Calculations on the band of the symmetric Si-H stretch of SiH3 bonded to Ge (one mode per cell) at the reacting site after the step SiH3CH3(g) → SiH3* + CH3* (at the two atoms of one dimer (bare Ge and bare Ge)) on otherwise H-passivated Si(001)-(2×1) surface (lateral cell size 2.4 nm²) with GGA-PBEsol (remark: the product may have lower forms) yield a harmonic wavenumber of 2129 cm-1.
With GGA-PBEsol, we obtain for the band of the Si-N stretch of NH2 bonded to Si (mixed with the motion of the slab's own bonds; 3 modes per cell) at the reacting site before the step N-H* + Hf(OMe)4 → N-Hf(OMe)3* + MeOH on NH<sub>2</sub>/NH-terminated β-Si<sub>3</sub>N<sub>4</sub>(0001) (6.0 NH<sub>2</sub> nm⁻², 6.0 NH nm⁻²) (lateral cell size 1.5 nm²) (remark: such values missed their lab check in r2SCAN+rVV10) a harmonic wavenumber (intensity-weighted mean) of 821 cm-1.